Computed values

| Formula | Space group | Functional | Magnetic moment [μ_B/atom] |
|---|---|---|---|
| rhombohedral F₆MnW | #148 | r2SCAN+U | 0.4 |
| monoclinic ordered Sc₃Ga₀.₅Al₁.₅ | #11 | DFT (r2SCAN) | 0.0 |
| rhombohedral F₆GeK₂Mn | #148 | r2SCAN+U | 0.0 |
| tetragonal AsGd₂O₈V | #119 | DFT (r2SCAN) | 0.0 |
| orthorhombic CoPtY₂ | #38 | DFT (r2SCAN) | 0.0 |
| orthorhombic In₂Sc₃Y₃ | #47 | DFT (r2SCAN) | 0.5 |
| monoclinic Br₂I₄Rb₂V | #12 | r2SCAN+U+rVV10 | 0.1 |
| triclinic FeLi₆O₂₄P₆V₃ | #1 | r2SCAN+U | 0.0 |
| hexagonal As₂RhY₆ | #189 | r2SCAN+rVV10 | 0.4 |
| tetragonal HfP₂Sc₂ | #127 | DFT (r2SCAN) | 0.0 |
| orthorhombic AlCo₃Y₃ | #63 | DFT (r2SCAN) | 0.4 |
| trigonal CuF₆PdZn | #163 | DFT (r2SCAN) | 0.1 |